First-principles data

Within HSE06, Cu on Zr's site in monoclinic ZrO2 [P21/c] (charge +1, spin 1, about C1 symmetry, nucleus: Zr with 7 O at 2.04 to 2.36 Å, 2.36 Å from the atom with the most spin) (remark: hardly checked against measurements for such a metal; a lower, rearranged state exists; the isotropic part is numerically unsure by about 3 MHz; the isotropic part lacks core polarization) is found to have an isotropic ⁹¹Zr HFCC of 9.48 MHz.